Simulation summary

Q: What does RPBE give for nitrogen grain-boundary diffusion along the CSL Σ5 (310)[001] symmetric tilt boundary in face-centred cubic iridium (remark: the same calculation in r2SCAN missed its lab check)?
A: The ΔE_seg (reference: most stable solute site in bulk Ir, negative = segregation favored) is -1.42 eV.